Calculated properties

atomic F adsorbed on α-cristobalite SiO2(101) with 4.9 Si-H per nm², coverage 0.61 per nm²
functional: ωB97M-V//r²SCAN+rVV10
remark: not checked against measurements; at best metastable, as a reacted form is lower in r2SCAN+rVV10; a bond of the surface opens
E$_{ads}$ (negative for stable adsorption): -0.73 eV
ΔE$_{ads}$ relative to ½ F$_2$(g): 0.09 eV

Ti(OiPr)4 adsorbed on amorphous InGaZnO4 with 6.9 OH per nm², non-dissociative adsorption, θ = 0.43 nm⁻²
functional: ωB97M-V//r²SCAN+rVV10
remark: not checked against measurements; partly dissociated, with a bond stretched by over 18%; one small patch, and a learned potential made the glass; the surface is metastable, as it has a lower form; a bond of the surface opens
E$_{ads}$ (negative for stable adsorption): -2.71 eV